* orthorhombic nickel monosilicide [Pmmn, no. 59], +1.8% shear deformation between [010] and [100]: optPBE-vdW density of states within about 0.2 eV of the Fermi energy 0.308 states/eV per atom, average Fermi velocity 5.706 10⁵ m/s, energy difference ΔE with respect to the unstrained lattice 1.260 meV per atom, tangential stress 1.898 GPa
* cubic Br6 Nb1 V1 [Fm3̄m, no. 225], pressure: 3 GPa: DFT (PBEsol) density of states within about 0.2 eV of the Fermi energy 0.624 states/eV per atom, spin polarization P close to the Fermi level -20.08 %, maximum local spin moment 2.140 Bohr magnetons
* monoclinic Br1 Ca2 N2 [C2/c, no. 15]: DFT (r2SCAN) (remark: doubtful: the average over energy may be far from the value at the Fermi level itself, and can even change the other way) density of states within about 0.2 eV of the Fermi energy 0.352 states/eV per atom
* tetragonal Cd5 Sc4 Ti1 [P4/mmm, no. 123], (110)-plane biaxial strain: +1%: DFT (r2SCAN) density of states within about 0.2 eV of the Fermi energy 0.786 states/eV per atom, spin polarization P close to the Fermi level 2.03 %, maximum local spin moment 1.154 Bohr magnetons
* Au2CuSn4 [C2/m], +3% biaxial strain in the (010) plane: DFT (PBEsol) density of states within about 0.2 eV of the Fermi energy 0.362 states/eV per atom, mean in-plane stress (negative in compression) 2.330 GPa
* WSbBi [C2/m]: TM density of states within about 0.2 eV of the Fermi energy 0.473 states/eV per atom
* monoclinic S1 Sb4 Se5 [C2/m, no. 12]: HSE12s density of states within about 0.2 eV of the Fermi energy 0.061 states/eV per atom
* orthorhombic C1 Ge1 Si1 [Ima2, no. 46], pressure: 3 GPa: BEEF-vdW density of states within about 0.2 eV of the Fermi energy 0.386 states/eV per atom
* monoclinic Ag1 Cu2 Ir1 [P2/m, no. 10]: optB86b-vdW density of states within about 0.2 eV of the Fermi energy 0.730 states/eV per atom, average Fermi velocity 3.824 10⁵ m/s
* cubic Co1 Cu1 Rh1 Ta1 [F4̄3m, no. 216]: DFT (r2SCAN) density of states within about 0.2 eV of the Fermi energy 0.277 states/eV per atom, average Fermi velocity 4.107 10⁵ m/s, Voigt–Reuss–Hill shear modulus 60.83 GPa, E_Hill 168.4 GPa, elastic constant C11 268.3 GPa, elastic constant C12 229.2 GPa
* TaSiGe [P3112]: optB86b-vdW density of states within about 0.2 eV of the Fermi energy 0.351 states/eV per atom
* MnCd2 [P4/mmm], on the lattice of MnAl2: DFT (LDA) density of states within about 0.2 eV of the Fermi energy 0.875 states/eV per atom, spin polarization P close to the Fermi level -40.70 %, maximum local spin moment 1.855 Bohr magnetons
* Cu2Sb-type manganese aluminum germanide, -0.5% [100] uniaxial strain: rev-vdW-DF2+SOC density of states within about 0.2 eV of the Fermi energy 0.561 states/eV per atom, maximum local spin moment 1.749 Bohr magnetons, largest orbital moment magnitude on any atom 0.021 Bohr magnetons [experimental value: unstrained MnAlGe (Cu2Sb type, P4/nmm): ordered moment = 1.7 μB (for Mn, M(I) site)]
* cubic Al1 Pt1 Rh1 Ru1 [F4̄3m, no. 216], constrained to the RuCoPtAl lattice: SOGGA density of states within about 0.2 eV of the Fermi energy 1.314 states/eV per atom, average Fermi velocity 2.346 10⁵ m/s
* rhombohedral Cr1 Ni3 S6 [R3̄, no. 148], constrained to the CrMn₃S₆ lattice: DFT (PBEsol) density of states within about 0.2 eV of the Fermi energy 0.725 states/eV per atom, spin polarization P close to the Fermi level 13.21 %, maximum local spin moment 1.762 Bohr magnetons
* cubic Pt3 Ta1 [Fm3̄m, no. 225], constrained to the TaCu₃ lattice: HISS density of states within about 0.2 eV of the Fermi energy 0.534 states/eV per atom, average Fermi velocity 5.893 10⁵ m/s